We ran r2SCAN on orthorhombic In1 Pd2 Sb1 (100) (space group Pmma) (10.5 Å thin film) and found that its work function is 4.42 eV.
When trigonal C3 Ge1 Si3 Sn1 (11-20) (space group P3m1) (8.5 Å thin film) is calculated with r2SCAN, the work function is 4.75 eV.
We ran vdW-DF2 on FeSi-type osmium monosilicide (001) (space group P213) (9.6 Å thin film) and found that its work function is 4.93 eV.
When trigonal In3 Ni2 (0001) (space group P-3m1) (10.5 Å thin film) is calculated with LDA, the work function is 4.37 eV.
We ran PBEsol on tetragonal Ni2 S2 Tl1 (101) (space group I4/mmm) (7.1 Å thin film) and found that its work function is 4.85 eV.
We ran PBEsol on trigonal Al2 Si2 Sr1 (10-11) (space group P-3m1) (9.7 Å thin film) and found that its work function is 3.61 eV.
We ran r2SCAN on the (110) surface of rock-salt InN (space group Fm-3m) (11.5 Å film) and found that its work function is 4.54 eV.
We ran PBE on FeSi-type ruthenium monosilicide (001) (space group P213) (7.0 Å thin film) and found that its work function is 4.69 eV.